DFT results

r²SCAN gives TlKAs2O7 in P1 a cell volume per atom of 15.7 Å³/atom.
r2SCAN+rVV10 predicts that RhNbTe2 in P21/c has a cell volume per atom of 24.1 Å³/atom.